| Crystal | Symmetry | System | Method | Remark | Result |
|---|---|---|---|---|---|
| the reaction cyclo[CH(O)CHCHCH2CHCH]* → cyclo[CH(O)CHCHCHCHCH]* + H* on Ir(100) | - | - | harmonic transition-state theory on optB88-vdW//rev-vdW-DF2 | the same calculation in rev-vdW-DF2 missed its lab check on barriers | log10 of the forward rate constant in s⁻¹ (200 °C) 7.5; log10 of the forward rate constant in s⁻¹ (300 °C) 8.6; log10 of the forward rate constant in s⁻¹ (400 °C) 9.3; log10 of the backward rate constant in s⁻¹ (300 °C, per site at unit coverages) 4.2 |
| hexagonal TaN | No. 187 | unsupported 1.3-nm-thick nanosheet with (0001) faces, made, thickness 9 atomic layers, two Ta-terminated surfaces, plus an ordered top-side F adlayer, areal density 6.7 at./nm², T = 300 K, I ∥ [1-100] | PBEsol on rescaled r²SCAN geometries | not checked against measurements; a slightly lower magnetic state may exist; for the clean film: functionals differ widely on its moments | ratio to the clean film's ballistic conductance (along the same crystal direction) 0.626 |
| indium-doped ZrO2 in the polar Pca2_1 phase, In on 6.25% of cation sites with compensating V_O on 1.56% of O sites | - | (001) thin film, +2% epitaxial strain, one Zr30In2O63 SQS supercell, lowest unconstrained path found for ferroelectric switching of 32 f.u. | r²SCAN+rVV10 | the saddle is unconfirmed | volume per cation site (at the transition state) 35.28 Å³; calculated band gap (at the transition state) 3.78 eV |
| amorphous indium gallium oxide with an atomic In:Ga ratio of 3:1 | - | O atom (bonded to 4 In; 2.58 Å from the defect) at an O vacancy holding one H (charge +1; as H on metal; the missing O was bonded to 4 In; nearest metals In at 1.9 Å, In at 2.3 Å, In at 2.6 Å, In at 2.8 Å and In at 3.3 Å) | LAK on r²SCAN geometries | such values missed their lab check; a learned potential made the glass | quadrupole coupling C_Q of ¹⁷O 1.82 MHz |
| gadolinium-doped HfO2 in the polar Pca2_1 phase, Gd on 6.25% of cation sites with compensating V_O on 1.56% of O sites | - | (111) film, +3% biaxial strain, Hf30Gd2O63 SQS cell, homogeneous polarization switching via Pbcm with O crossing the cation planes | PBEsol | not checked against measurements | switching barrier 178.8 meV per formula unit; energy of the reversed state relative to the start, with the dopants left in place -4.1 meV per formula unit; spontaneous polarization (half the charge switched along c) 74.2 μC/cm² |
| the gas-phase abstraction TaH3Cp2 + O → TaH2Cp2 + OH | - | - | ωB97M-V on a saddle from the learned potential OrbMol-v2 | not checked against measurements; DFT didn't confirm this saddle; strong spin-orbit coupling is left out | transition-state electronic energy relative to the separated reactants (triplet path) -54.9 kJ/mol |
| NO on Se's site in free-standing monolayer InSe | - | - | HSE06 | a lower bound, as the guest's own compounds aren't counted; not checked against measurements | formation energy when neutral (In-rich, with N from N2 gas and O from O2 gas) 0.42 eV; formation energy when neutral (Se-rich, with N from N2 gas and O from O2 gas) 1.71 eV |
| hydroxylated m-HfO2(-111) with 2.3 terminal OH, 2.3 bridging OH and 2.3 H2O per nm² | - | surface O atom (bonded to 3 Hf, and to Si of the adsorbate; 1.4 Å below the adsorbate-free surface's top heavy atom) beside reacted SiCl4 (split into Cl3Si (on Hf and O) and Cl (with no bond to the surface)), surface coverage 0.76 nm⁻² | PBEsol ΔSCF on r²SCAN+rVV10 geometries | its lab check passed, but had no case like this; other products may be lower | core-level O 1s binding energy (from the vacuum level of the adsorbate-free surface, calibrated to one measured line) 535.52 eV; core-level O 1s binding-energy shift (relative to the substrate's own line) 0.63 eV |
| surface reaction CH3CH(CH3)NH* → CH3CH(CH3)N* + H* over θ-CuAl2(101) (Al/Cu termination) | - | - | r²SCAN+rVV10//rev-vdW-DF2 | not checked against measurements | reaction energy (each species adsorbed separately) 0.03 eV |
| hydroxylated α-cristobalite SiO2(101) (single silanols, 4.9 OH/nm²) | - | band of the bend of OH bonded to Si (the lower in wavenumber of 2 such; 2 modes per cell) at the reacting site before the step Ta-O-H* + HfCl4 → Ta-O-HfCl3* + HCl (earlier: TaCl5 binds at O-H and loses Cl as HCl, then H2O replaces the grafted group's Cl with OH, releasing HCl (four times)), cell covering 1.6 square nanometres | PBEsol | not checked against measurements | infrared intensity (per cell, field normal to the surface) 70 km/mol |
| amorphous In-Ga oxide (In:Ga = 1:2) | - | O atom (neighbours Ga at 1.85 Å (which has 4 O), Ga at 1.92 Å (4 O), Ga at 1.94 Å (5 O)), defect-free, quenched sample 6 | r²SCAN ΔSCF | not checked against measurements; a learned potential made the glass | core-level O 1s binding-energy shift (relative to its element's mean in the defect-free film) 0.28 eV |
| aqueous [TiO(C6H5NO2)(H2O)4]²⁺ | - | distorted octahedral, singlet, ligand bound by 1 carboxyl O, protonated at ring N; ligand, in any protonation state: picolinate | ωB97M-V/SMD//B3LYP-D4 with no outer waters | - | HOMO energy -10.757 eV; LUMO energy (may be a diffuse state) -0.727 eV; continuum solvation energy -834.4 kJ/mol; dipole moment (about the center of mass) 14.11 D |
| amorphous gallium zinc oxide with an atomic Ga:Zn ratio of 5:1 | - | Ga atom (neighbours O at 1.83, 1.83, 1.85 and 1.86 Å; nearest metal Ga at 3.01 Å; 4.53 Å from the defect) at an O vacancy holding one H (charge 0; as H on metal; the missing O was bonded to 3 Ga; nearest metals Ga at 1.6 Å, Ga at 1.7 Å, Ga at 2.3 Å, Ga at 3.3 Å and Ga at 3.4 Å) | LAK on r²SCAN geometries | a learned potential made the glass; this form is never the stable one in HSE06 | net s spin on the atom (in its PAW sphere) 0.002 electrons; net p spin on the atom (in its PAW sphere) 0.002 electrons; net d spin on the atom (in its PAW sphere) 0.000 electrons |
| I transfer from adsorbed SiI2CH3 to the Si/Ti-terminated C54-TiSi2(131) surface (unit cell with a < b < c) to give SiICH3* and I* | - | - | r²SCAN+rVV10//rev-vdW-DF2 | not checked against measurements | reaction energy (each species adsorbed separately) -0.30 eV |
| tetragonal RuO2 | No. 136 | interstitial He (He_{i}) diffusion, parallel to [001], where diffusion is fastest | RPBE + harmonic transition-state theory on rescaled r²SCAN geometries and vibrations | not checked against measurements; run without spin, though r2SCAN would give the crystal moments; rough, as the barrier is comparable to kT | log10 of the diffusivity in m²/s (100 °C) -7.5; log10 of the diffusivity in m²/s (400 °C) -7.2; log10 of the diffusivity in m²/s (800 °C) -7.1; activation energy of diffusion (Arrhenius slope at 400 °C) 0.05 eV; log10 of the diffusion prefactor D0 in m²/s (400 °C) -6.8 |
| gaseous CF3CO | - | name: trifluoroacetyl radical | G0W0@ωB97X-D3(BJ)//ωB97X-D3(BJ) | not checked against measurements | binding energy of occupied level 1 (counted from the highest, with levels of like energy grouped) 10.2 eV; binding energy of occupied level 2 (counted from the highest, with levels of like energy grouped) 14.7 eV; binding energy of occupied level 3 (counted from the highest, with levels of like energy grouped) 15.9 eV; binding energy of occupied level 4 (counted from the highest, with levels of like energy grouped) 16.0 eV; binding energy of occupied level 5 (counted from the highest, with levels of like energy grouped) 16.2 eV; binding energy of occupied level 6 (counted from the highest, with levels of like energy grouped) 16.2 eV |
| O-site F dopant in amorphous InGaZnO (In/Ga/Zn = 4/1/1) | - | fluoride-type F with three In nearest neighbors (2.21, 2.22, 2.63 Å), defect in the +1 state | r2SCAN | a learned potential made the glass | highest harmonic wavenumber of the defect's atoms, with the host held 349 cm-1; Bader charge of that F -0.80 e |
| adsorbate-free Mo (110) facet | - | Cr atom (bonded to 6 C) of intact adsorbed Cr(CO)6, surface coverage 0.89 nm⁻² | PBEsol ΔSCF on r²SCAN+rVV10 geometries | its lab check passed, but had no case like this; its calibration, in a metal, may not carry over; less sure for a transition metal in a compound | core-level Cr 2p3/2 binding energy (from the Fermi level, calibrated to one measured line) 574.36 eV |
| tetragonal ordered In0.5Al0.5P | No. 115 | Be dopant on an Al site | HSE06 | not checked against measurements | highest stable charge 0.00 e; lowest stable charge -1 e |
| the reaction Al(CH3)2Cl* → Al(CH3)2* + Cl* on Al/Rh-terminated RhAl(110) precovered with 7.9 CH3 per nm² | - | 1.01 nm² cell | RPBE//rev-vdW-DF2 | the saddle has no imaginary mode on a rigid slab; the layer rearranges into a higher form than its reference, and a lower one may exist; the reactant is unbound in this method, so this means little | activation barrier from the adsorbed reactant 3.59 eV |
| amorphous In-Ga oxide (In:Ga = 1:5) | - | Ga atom (bonded to 5 O; 3.51 Å from the defect) at interstitial H (charge -1; as a hydroxyl; nearest metals Ga at 2.3 Å, Ga at 2.6 Å, In at 2.7 Å, Ga at 2.8 Å and Ga at 3.1 Å) | HSE06 on r²SCAN geometries | such values missed their lab check; a learned potential made the glass; metals trap two of the electrons, and in HSE06 such forms are almost never as stable as charge +1 | quadrupole coupling C_Q of ⁷¹Ga -11.0 MHz |
| single Ru adatom on one layer of pseudomorphic Zn on Cu(100) | - | - | transition-state theory on r²SCAN+rVV10 | not checked against measurements; a lower site may have been missed; the adatom is metastable, as it's lower once it enters or rearranges the surface; the adatom is partly embedded, or the surface buckles under it; functionals disagree on its spin; the added element's arrangement is assumed | rate per path of hopping in the easiest direction (25 °C) 79 s⁻¹; rate per path of hopping in the easiest direction (100 °C) 11000 s⁻¹; rate per path of hopping in the easiest direction (250 °C) 3e+06 s⁻¹; rate per path of hopping in the easiest direction (400 °C) 6.8e+07 s⁻¹ |
| vapor-phase conversion of PtCl2(CO) into PtHCl2F(CO) via HF oxidative addition | - | - | r²SCAN-D4//ωB97X-D3(BJ) | the same calculation in ωB97M-V missed its lab check on activation energies | activation enthalpy at 298 K (from separated reactants, singlet path) 81.5 kJ/mol |
| near-interface V_P, fully strained (pseudomorphic) In0.5Ga0.5As on InP(001) | - | 2.3 Å into the InP from interface 1, site bonded to 4 In | HSE06 | one site in one model; this method missed its lab check | effective correlation energy U (charge +2) -0.47 eV; effective correlation energy U (charge +1) 1.14 eV; effective correlation energy U (charge 0) -0.16 eV |